Within r2SCAN, the (10-10) surface of Na3Ba3As2Bi (space group P-62m) (21.2 Å film) is found to have a conduction band minimum below the vacuum level of 1.46 eV.